First-principles data

H interstitial near the amorphous Hf0.5Zr0.5O2/amorphous SiO2 interface, distance to interface 1 = 0.1 Å, in a-Hf0.5Zr0.5O2, CN(O) = 1 at q = +1, CN(Hf) = 1 at q = -1; HISS (remark: one site in one model; a metastable level in HSE06; its depth differs with its charge; the same calculation in HSE06 missed its lab check); (+1/0) charge transition level above the a-Hf0.5Zr0.5O2 VBM: 6.04 eV